crystal & symmetry & system & functional & remark & result \\
\hline
WMo₃SeSTe₆ & Pm, No. 6 & - & PET-MAD-S 1.6 (machine-learned potential) & doubtful: it includes the strain energy of another functional's geometry & mixing enthalpy with respect to Pm WMo$_3$Se$_2$Te$_6$ and Pm WMo$_3$S$_2$Te$_6$ -0.541 meV/atom \\
VO$_2$(R) & - & (100) face, d$_{slab}$ = 11.3 Å & PET-OMAD-S (machine-learned potential) & - & γ$_{surf}$ 0.7 J/m^2 \\